Formula & Space group & System & Theory & Remark & Result \\
\hline
Ni$_{4}$AgSe$_{8}$ & F$\bar{4}$3m & uniaxial [111] strain of +0.8% & r²SCAN & - & calculated band-gap energy 0.00 eV \\
C$_{8}$H$_{8}$BrNO$_{2}$ & P2$_{1}$ & under 1 GPa & r2SCAN+D3(BJ) & doubtful: two programs disagree under rVV10 & volumetric change -6.616 % \\